Crystal & Case & Theory & Remark & Bulk-referenced electron affinity (average of the two surfaces) [eV] \\
\hline
a free-standing (211) film of 2 cation layers cut from antipolar orthorhombic (Pbca) ZrO2 & indexed on a 10.1 × 5.3 × 5.1 Å cell, bare & one-shot HSE06 on r²SCAN+rVV10 orbitals and geometries & not checked against measurements; it may have no barrier to the lower form; only metastable; the k-mesh can miss a band edge & 2.52 \\
free-standing (010) slab of polar orthorhombic (Pca21) HfO$_{2}$ with 6 cation layers & polar axis ∥ c, 1 O removed and 1 NH put in instead at each surface of a 26 Å² cell & HSE06 on r²SCAN+rVV10 geometries & not checked against measurements; sensitive to the arrangement of H; the k-mesh can miss a band edge & 1.57 \\